Computed values

BiInSb2Te6 in R3m (at a pressure of 1 GPa) was studied in PBE+D3(BJ), where its calculated energy band gap equals 0.00 eV.
tetragonal HfO2 (-1% (110) biaxial strain) was studied in GGA-PBE, where its unit cell dimension a equals 3.578 angstrom, its unit-cell parameter c equals 5.176 angstrom, its volumetric mass density equals 10.55 g/cc, its mean distance to the closest neighbouring atom equals 2.064 angstrom, its shortest Hf–neighbor distance in the first coordination shell equals 2.064 angstrom and its longest center-to-vertex distance in the Hf coordination polyhedron equals 2.064 angstrom. Measurements on unstrained HfO2 (tetragonal, P42/nmc) find a density of 10.01 g/cm³ (theoretical density).
Within GGA-PBEsol, Cd5S4Te in R3m (+0.75% uniaxial strain along [0001]) is found to have a strain energy E_s of 0.234 meV/atom and a uniaxial stress (tension positive) of 0.488 GPa.
Within EAM (force field), Ta3WMo2 in Amm2 (uniaxial strain ∥ [010]: -2.25%) is found to have a strain energy E_s of 6.973 meV/atom and a uniaxial stress (tension positive) of -5.851 GPa.
Within GGA-PBE, PbSiGe2 in Pmm2 (uniaxial strain ∥ [100]: +3%) is found to have a cell volume per atom of 27.6 A^3/atom.
Zr2NiZnGe2 in Immm was studied in GGA-PBEsol, where its unit cell dimension a equals 3.713 angstrom, its b equals 3.830 angstrom, its unit-cell parameter c equals 13.53 angstrom, its volumetric mass density equals 7.796 g/cc, its mean distance to the closest neighbouring atom equals 2.600 angstrom and its shortest Ni–neighbor distance in the first coordination shell equals 2.523 angstrom.
Within GGA-PBEsol, Ag2Cd in P63/mmc is found to have a cell volume per atom of 18.7 A^3/atom.
CoNiPCl in P3m1 was studied in GGA-PBE, where its mean Fermi velocity ⟨v_F⟩ equals 2.999 10⁵ m/s and its largest atomic spin magnetic moment equals 1.867 μ_B.
TaNb4C5 in R-3m was studied in GGA-PBE, where its cell volume per atom equals 11.3 A^3/atom.
W2TeO9 in P4/mmm (+2% (001) biaxial strain) was studied in LAK, where its strain energy E_s equals 20.44 meV/atom and its ⟨σ_∥⟩ (tension positive) equals 11.79 GPa.
CaCo2ZrO6 in R32 was studied in GGA-PBEsol, where its unit cell dimension a equals 5.272 angstrom, its unit-cell parameter c equals 11.98 angstrom, its volumetric mass density equals 5.963 g/cc, its mean distance to the closest neighbouring atom equals 1.935 angstrom, its shortest Co–neighbor distance in the first coordination shell equals 1.878 angstrom and its longest center-to-vertex distance in the Co coordination polyhedron equals 1.907 angstrom.
TaRuN in P4/nmm was studied in GGA-PBEsol, where its elastic modulus C33 equals 466.1 GPa, its elastic modulus C44 equals 144.6 GPa, its Drude ħω_p (rms average over x, y and z) equals 5.339 eV, its ω_p (basal plane) equals 6.307 eV, its Drude plasma energy ħω_p along the c axis equals 2.441 eV and its direction-averaged ρλ equals 8.676 10⁻¹⁶ Ω m².
CsSn2PCl6 in P4/mmm was studied in PET-OMAD-S (machine-learned potential), where its formation energy per atom equals -0.62 eV/atom.
Within GGA-PBEsol, La2MoN2O2 in P-6m2 (at 3 GPa) is found to have a total magnetic moment per atom of 0.13 Bohr magnetons per atom.
K2TeCl3I3 in R3m was studied in PBE0@PBE, where its calculated energy band gap equals 3.08 eV.
Ir2CoPtAl4 in Cmmm was studied in MACE-MPA-0 (machine-learned potential), where its polycrystalline shear modulus in the Voigt-Reuss-Hill approximation equals 77.18 GPa, its E_Hill equals 207.2 GPa, its Hill-averaged Poisson ratio equals 0.343, its polycrystalline longitudinal sound velocity equals 5.283 km s⁻¹, its transverse acoustic velocity v_T in polycrystalline form equals 2.586 km s⁻¹ and its Debye temperature from elastic wave velocities equals 363.8 K.
Within GGA-PBE, a sheet of Ga2SeTe2 (on the lattice of Sc2SeTe2) is found to have an electron work function of 5.04 eV.
SrPbZrTiO6 in P4mm was studied in GGA-PBEsol, where its unit cell dimension a equals 3.988 angstrom, its unit-cell parameter c equals 8.291 angstrom, its volumetric mass density equals 6.674 g/cc, its mean distance to the closest neighbouring atom equals 2.082 angstrom, its shortest Ti–neighbor distance in the first coordination shell equals 1.783 angstrom and its longest center-to-vertex distance in the Ti coordination polyhedron equals 2.124 angstrom.
HfTaC2 in R-3m (uniaxial strain ∥ [1-100]: +0.8%) was studied in PET-OMAD-S (machine-learned potential), where its strain energy E_s equals 0.830 meV/atom and its uniaxial stress (tension positive) equals 2.896 GPa.
MgAl2S2Se2 in I41md (+3.6% biaxial strain in the (001) plane, other dimensions held) was studied in GGA-PBEsol, where its calculated energy band gap equals 1.63 eV.
A sheet of ZrSSe was studied in revTPSS, where its formation energy per atom equals -1.50 eV/atom.
Ge3Sb4 in P63/m was studied in DFT-LDA, where its softest optical mode frequency at q = 0 (negative if unstable) equals -60.13 cm-1.
Pb3SSe2 in C2/m (+2.4% biaxial strain in the (001) plane) was studied in r²SCAN, where its unit cell dimension a equals 7.661 angstrom, its b equals 13.27 angstrom, its unit-cell parameter c equals 4.281 angstrom, its volumetric mass density equals 7.705 g/cc, its mean distance to the closest neighbouring atom equals 3.051 angstrom and its shortest Se–neighbor distance in the first coordination shell equals 3.083 angstrom.
AlNO4 in P63mc was studied in GGA-PBE, where its cell volume per atom equals 15.0 A^3/atom.